First-principles data

formula & symmetry & system & method & remark & result \\
\hline
CaMg$_4$Ag(100) slab & Pmma & terminated by half a plane of Mg over CaMgAg & r2SCAN & - & work function Φ 3.42 eV \\
Ba2In5P5 & Pnma & C on P's site, site 4c at 0.3 0.25 0.12, in the growth that favours it most & r2SCAN+rVV10 with HSE06 band edges & - & formation energy in the 0 charge state with the Fermi level at the valence band maximum 2.77 eV; formation energy in the -1 charge state with the Fermi level at the valence band maximum 2.79 eV \\
Li$_6$NBr$_3$ & Ibca & nitrogen-site vacancy, 8b site (0.25, 0.25, 0.25) & DD-RSH-CAM & - & (+3/+1) level relative to the valence band maximum 2.03 eV; (+3/+1) level's depth below the conduction band minimum 2.91 eV \\
BiTeO4 & C2 & Bi vacancy, site 4c at 0.23 0.51 0.1, in the growth that favours it most & r2SCAN with HSE06 band edges & further charges may be stable & ΔH$_f$ (E$_F$ = E$_{VBM}$ + E$_g$/2) 4.73 eV \\
Nb$_3$Rh(100) slab & Pm$\bar{3}$n & terminated by half a plane of Nb over Nb$_2$Rh & r2SCAN & - & scalar surface stress ½ Tr f (positive if tensile) 2.8 N/m \\
AlB2-type MnB$_2$(10$\bar{1}$0) slab & - & terminated by half a plane of Mn over B & r2SCAN & - & surface energy per unit area 2.43 J m⁻² \\
diamond-cubic Ge & - & P$_\text{i}$ diffusion, q = +1 & HSE06 & - & migration energy E$_m$ for 3D transport 0.38 eV \\
CsPbYO3 & P21/m & - & r2SCAN+rVV10 & - & mean atomic volume 19.7 A^3/atom \\
rhombohedral AgBiSe2 & R-3m & (10-11) surface, ending in half a plane of Bi over Se, from the bulk band edges & r2SCAN & - & electron affinity χ 3.72 eV \\
xenotime YPO4 & I41/amd & S on O's site & r2SCAN with HSE06 band edges & further charges may be stable & ZPL position for electron capture by a center of charge +2 6.28 eV; Franck-Condon shift d$_{FC}$ for capture of an electron by a center of charge +2 2.93 eV; average phonon energy for electron capture in charge state +2 67 meV; lower-bound Huang-Rhys factor for capture of an electron by the defect with charge +2 43.9; classical electron capture barrier ΔE$_b$ (initial charge +2) 0.96 eV; luminescence peak if a centre of charge +2 captures an electron radiatively 3.35 eV \\
Zn$_2$Ge$_3$O$_8$(210) slab & P4$_3$32 & terminated by O (out of 4 O) over O, half a plane of Zn, Ge$_2$O$_3$, 3 O (out of 4 O) and 2 Zn & r2SCAN & - & outward displacement of the outermost O atoms relative to the slab centre 0.12 angstrom \\
Cu$_2$HgGeSe$_2$S$_2$(001) slab & C2 & terminated by Se over Cu & r2SCAN & - & work function Φ 5.94 eV \\
Ba(BF4)2 & C2/m & self-trapped hole & r2SCAN & - & polaron self-trapping energy 2.27 eV; energy level above the valence band maximum 6.86 eV; lattice deformation energy 4.59 eV; hopping activation energy E$_a$ 0.29 eV \\
Ca$_2$ZnO$_3$ & Cmc2$_1$ & substitutional lithium impurity at the calcium site, optimal growth conditions for forming the defect & r2SCAN with HSE06 band edges & further charges may be stable & formation energy in the +1 charge state with the Fermi level at the valence band maximum 1.01 eV; formation energy in the 0 charge state with the Fermi level at the valence band maximum 0.99 eV; formation energy in the -1 charge state with the Fermi level at the valence band maximum 2.11 eV \\
Bi$_6$TeO$_{12}$ & R$\bar{3}$ & oxygen-site vacancy, 18f lattice site located at 0.04, 0.2, 0.39 & DD-RSH-CAM & further charges may be stable & (+2/0) level relative to the valence band maximum 2.42 eV; (+2/0) level's depth below the conduction band minimum 1.72 eV \\
TiSn$_7$O$_{16}$ & Immm & substitutional fluorine impurity at the oxygen site, 8l Wyckoff site, x = 0, y = 0.19, z = 0.12 & r2SCAN with HSE06 band edges & further charges may be stable & (+1/0) level relative to the valence band maximum 2.75 eV; (+1/0) level's depth below the conduction band minimum 0.63 eV \\